First-principles data

formula, space group, system, method, remark, result
ordered Sc₀.₂₅Al₀.₇₅N, No. 156, "(0001)-plane biaxial strain: +1%, cell clamped out of plane", PET-MAD-S 1.6 (machine-learned potential), -, "strain energy 3.014 meV atom⁻¹; average in-plane normal stress (+ tensile, − compressive) 4.159 GPa"
delafossite YCuO₂, No. 166, "(11-20)-plane biaxial strain: +2%, cell clamped out of plane", DFT-PBEsol, -, "strain energy 11.96 meV atom⁻¹; average in-plane normal stress (+ tensile, − compressive) 6.094 GPa"
ordered In₀.₈Ga₀.₂P₀.₄Sb₀.₆, No. 160, +1% isotropic strain within the (0001) plane, DFT-PBEsol, -, "strain energy 1.926 meV atom⁻¹; average in-plane normal stress (+ tensile, − compressive) 1.029 GPa"
ordered V₅In₀.₅Ga₀.₅, No. 12, +2% isotropic strain within the (100) plane, PET-OMAD-S (machine-learned potential), -, "strain energy 7.761 meV atom⁻¹; average in-plane normal stress (+ tensile, − compressive) 4.475 GPa"
α-tin monosulfide, No. 62, "+2% [001] uniaxial strain, lateral dimensions fixed", PET-OMat-S (machine-learned potential), -, strain energy 0.619 meV atom⁻¹; uniaxial stress σ (positive in tension) 0.405 GPa
ordered AlP₀.₅Sb₀.₅, No. 26, uniaxially strained by +2.4% along [001], DFT-r2SCAN, -, strain energy 5.940 meV atom⁻¹; uniaxial stress σ (positive in tension) 3.208 GPa
Cu2CdSiSe4, Pmn21, +3% uniaxial strain along [010], DFT-PBEsol, -, strain energy 4.115 meV atom⁻¹; uniaxial stress σ (positive in tension) 2.024 GPa
ordered Ge₀.₂₅Si₀.₇₅, No. 115, "+2.4% [100] uniaxial strain, lateral dimensions fixed", DFT-PBEsol, -, strain energy 6.231 meV atom⁻¹; uniaxial stress σ (positive in tension) 3.957 GPa
hexagonal-diamond Ge, P63/mmc, +2.4% biaxial strain in the (0001) plane, MS-PBEl, -, "strain energy 18.32 meV atom⁻¹; average in-plane normal stress (+ tensile, − compressive) 4.850 GPa"
zinc-blende aluminum arsenide, -, uniaxially strained by -1.5% along [110], optB88-vdW, -, strain energy 1.818 meV atom⁻¹; uniaxial stress σ (positive in tension) -1.647 GPa
ordered Cd₀.₈Hg₀.₂S₀.₈Te₀.₂, No. 44, -1% isotropic strain within the (001) plane, DFT-r2SCAN, -, "strain energy 0.749 meV atom⁻¹; average in-plane normal stress (+ tensile, − compressive) -0.444 GPa"
HgZn4S5, I-4, -0.8% biaxial strain in the (001) plane, SevenNet-0 (machine-learned potential), -, "strain energy 0.621 meV atom⁻¹; average in-plane normal stress (+ tensile, − compressive) -0.582 GPa"
TiGeO₄, No. 119, +2% isotropic strain within the (001) plane, rigid-ion Morse (force field), -, "strain energy 8.811 meV atom⁻¹; average in-plane normal stress (+ tensile, − compressive) 6.406 GPa"
2H-zinc selenide, -, "(10-10)-plane biaxial strain: -4.5%, cell clamped out of plane", PET-OMAD-S (machine-learned potential), -, "strain energy 46.20 meV atom⁻¹; average in-plane normal stress (+ tensile, − compressive) -8.067 GPa"
ordered CdS₀.₅Se₀.₅, No. 115, +1.5% isotropic strain within the (110) plane, Stillinger-Weber (force field), -, "strain energy 3.761 meV atom⁻¹; average in-plane normal stress (+ tensile, − compressive) 1.501 GPa"
Mo₃S₃Se₂Te, No. 8, "(001)-plane biaxial strain: +1.5%, cell clamped out of plane", MACE-MPA-0+D3(BJ) (machine-learned potential), -, "strain energy 6.488 meV atom⁻¹; average in-plane normal stress (+ tensile, − compressive) 3.324 GPa"
ordered Mg₀.₅Zn₀.₅Te, No. 122, -1% isotropic strain within the (110) plane, SG4, -, "strain energy 1.339 meV atom⁻¹; average in-plane normal stress (+ tensile, − compressive) -0.665 GPa"
ordered Mo₀.₇₅W₀.₂₅O₃, No. 8, "(001)-plane biaxial strain: +2.4%, cell clamped out of plane", PET-MAD-S 1.6 (machine-learned potential), -, "strain energy 12.17 meV atom⁻¹; average in-plane normal stress (+ tensile, − compressive) 5.239 GPa"
IrRhPt₁₀, No. 12, +3% isotropic strain within the (001) plane, DFT-PBEsol, doubtful, strain energy 22.40 meV atom⁻¹
10H-silicon carbide, No. 156, uniaxially strained by +0.5% along [0001], GFN1-xTB (tight binding), -, strain energy 0.370 meV atom⁻¹; uniaxial stress σ (positive in tension) 2.101 GPa
chalcopyrite copper gallium telluride, -, uniaxially strained by +1.5% along [110], MACE-MPA-0+D3(BJ) (machine-learned potential), -, strain energy 1.215 meV atom⁻¹; uniaxial stress σ (positive in tension) 0.952 GPa
ordered Cd₀.₅Zn₀.₅S, No. 160, uniaxially strained by -2.4% along [0001], DFT-PBEsol, -, strain energy 3.871 meV atom⁻¹; uniaxial stress σ (positive in tension) -2.210 GPa
KRbMg₃GeP₄, No. 3, uniaxially strained by +1.2% along [001], PET-MAD-S 1.6+D3(BJ) (machine-learned potential), -, strain energy 0.364 meV atom⁻¹; uniaxial stress σ (positive in tension) 0.396 GPa
SiGe, P4322, "+2.4% uniaxial strain along [001], other dimensions held", PET-OMAD-S (machine-learned potential), -, strain energy 4.585 meV atom⁻¹; uniaxial stress σ (positive in tension) 2.852 GPa